Calculated properties

- trigonal Al5GaN6 (P31m): r2SCAN+D4 CBM effective mass 0.30 m₀
- triclinic ordered Cd0.5Hg0.5Te (P1), neutral copper interstitial defect, 24-atom host supercell: PBEsol calculated energy separation between the highest filled and lowest empty states 0.000 eV
- 2H-SiC (P63mc), N substituting for C, 1 in 18: TPSS (remark: doubtful) net magnetic moment of the simulation cell (spin only) 0.246 Bohr magnetons, largest atomic spin magnetic moment 0.006 Bohr magnetons
- orthorhombic ordered PbZr0.5Ti0.5O3(010) (Amm2), slab thickness = 4.0 Å: MACE-MPA-0+D3(BJ) (machine-learned potential) surface energy 1.2 J m⁻²